At the v2-sregTM level, C8H5BrN2O6 [P-1] (remark: doubtful) shows a harmonic mean of the directional hole effective masses of 5.694 m0.
According to DFT (PBEsol), Au5HfZn4 [P4/mmm] ((001) biaxial strain, ε = +1%) has a density of states within about 0.2 eV of the Fermi energy of 0.389 states/eV per atom and an average in-plane normal stress (+ tensile, − compressive) of 0.894 GPa.
According to DFT (PBEsol), Ir2MnTa [Pmmm] ((001) biaxial strain, ε = +1.5%) (remark: not the ground state) has a lattice parameter along the a axis of 3.810 Å, a b lattice parameter of 3.934 Å, a lattice constant c of 3.831 Å, a calculated density of 17.94 g/cm³, a ⟨d_NN⟩ of 2.701 Å and a shortest Mn–X distance (X in the first shell) of 2.702 Å.
According to hybrid DFT (HSE06), K3Se4Ta [I-42m] has an effective mass of electrons of 1.01 m0.